Computed values

Q: What does r²SCAN+rVV10 give for Li6AcSb3 (R-3m)?
A: The bulk modulus is 39 GPa.

Task: estimate the r2SCAN result for Ni₄B₃ (C2/c).
Answer: bulk modulus 235 GPa

Task: estimate the r²SCAN+U result for Lu₂MgNiO₆ (P2₁/c).
Answer: bulk modulus 190 GPa

Q: What does r²SCAN+U+rVV10 give for CuSeO₄ (P-1)?
A: The bulk modulus is 45 GPa.

Task: estimate the r2SCAN result for MgPd₂Sb (I4/mmm).
Answer: bulk modulus 117 GPa

Task: estimate the r²SCAN+D4 result for Te₃SO₁₂ (P-1).
Answer: bulk modulus 58 GPa

Task: estimate the r2SCAN result for CsTl3Zn2B4O10 (P-1).
Answer: bulk modulus 20 GPa

Q: What does r2SCAN give for SrTaF7 (P21/m)?
A: The bulk modulus is 59 GPa.

Task: estimate the r²SCAN+rVV10 result for BaCdAlF₇ (P2/c).
Answer: bulk modulus 81 GPa

Task: estimate the r2SCAN result for LuGe (P-62m).
Answer: bulk modulus 80 GPa

Task: estimate the r²SCAN+U result for Li2Al2VO5 (P-1).
Answer: bulk modulus 163 GPa

Task: estimate the r2SCAN result for Ti₄Zn₂O (Fd-3m).
Answer: bulk modulus 151 GPa